First-principles data

Crystal & Symmetry & System & Method & Remark & Result \\
\hline
cubic calcium silver silicide Ca7Ag4Si4 & P-43m, cubic & - & DFT-r2SCAN & - & volume 24.3 Å³ per atom \\
triclinic rubidium bismuth gallium fluoride RbBiGaF7 & P-1, triclinic & - & DFT-r2SCAN & - & volume 15.7 Å³ per atom \\
tetragonal CdGeK2O4 & I-4, tetragonal & - & an optimally tuned hybrid with spin-orbit coupling & - & calculated band gap 5.27 eV \\
rhombohedral NiCu3Al7 intermetallic & R3m, rhombohedral & - & DFT-r2SCAN & - & density 4.43 g/cm³; energy above competing phases 6 meV/atom; cohesive energy 4.09 eV/atom; states at Fermi level 0.26 per eV per atom \\
4H-SiC, doped with 10^17.8 cm⁻³ Al, grown at 1400 °C with anion share 1 & - & - & r²SCAN & an upper limit & log10 of the compensating charge per cm³ 12 \\
half-Heusler HfPdSn & F-43m & (110) surface & r²SCAN+rVV10 & - & work function 4.33 eV \\
monoclinic CdCl4O2Tl2 & P2_1/m, monoclinic & - & r²SCAN+rVV10 & - & volume 22.4 Å³ per atom \\
hexagonal SrLa4Y5 intermetallic & P-6m2, hexagonal & (0001) face & DFT-PBE & - & surface energy 0.53 J/m² \\
tetragonal sodium ruthenium arsenide NaRu2As2 & I4/mmm, tetragonal & - & r²SCAN+rVV10 & - & magnetic moment 0.00 μB per atom \\
650 °C-grown InSe + 20% GaSe alloy (anion share 0.72, Cd dopant at 10^17.6 atoms/cm³) & - & - & HSE06 defect energies in mass action & - & log10 of the solubility per cm³ 17.31; supersaturation 0.0890 eV \\
tetragonal lanthanum nickel germanide LaNi2Ge2 & I4/mmm, tetragonal & - & DFT-r2SCAN & - & formation energy -0.70 eV per atom \\
Si(001) surface with 2 Si removed and 2 Br and 1 H introduced (configuration 944186) & - & - & DFT-r2SCAN & - & energy from the start -3.29 eV \\
tetragonal YbGa5 intermetallic & I4/mmm, tetragonal & - & r²SCAN+rVV10 & - & magnetic moment 0.00 μB per atom \\
Ag-exchanged B-FER zeolite with 4 Ge & - & - & the DFT code (rVV10) & - & binding of CO 112 kJ/mol; binding of CO2 55.0 kJ/mol; density 2.39 g/cm³; largest sphere that passes 3.2 Å \\
tetragonal Zr2Rh2In intermetallic & P4/mbm, tetragonal & (201) face & RPBE & - & adsorption energy of C by RPBE 1.86 eV \\
tetragonal yttrium indium zirconium nitride Y3InZrN4 & P4/nmm, tetragonal & - & DFT-r2SCAN & - & formation energy -1.63 eV per atom \\
half-Heusler FeTeTi & - & (110) face, spin-unpolarized & r²SCAN+rVV10 & - & surface energy 1.89 J/m² \\
tetragonal calcium lanthanum magnesium silicide CaLaMg2Si2 & P4mm, tetragonal & - & DFT-r2SCAN & - & formation energy -0.50 eV per atom \\
ScCI & C2/m & - & r²SCAN+rVV10 & - & barrier to sliding 1.11 meV/Å²; barrier to sliding, at the harder gap if there are two 1.11 meV/Å² \\
monoclinic B3RhS3 & Cm, monoclinic & - & DFT-HSE06 & - & calculated least direct gap 3.18 eV \\
Al2O3: the α-Al2O3(0001) surface with 2 F and 2 H added, structure cd1e98 & - & - & PBEsol & - & energy from the start -0.34 eV \\
Li4Ca3Si2N6 & C2/m & - & DFT-r2SCAN & - & magnetic moment 0.00 μB per atom \\
rhombohedral mercury scandium tantalum oxide Hg2ScTaO6 & R-3, rhombohedral & - & r²SCAN+rVV10 & - & magnetic moment 0.00 μB per atom \\
Nb3Sb4Te3 & Im-3m & (211) surface & DFT-r2SCAN & - & surface energy 0.79 J/m² \\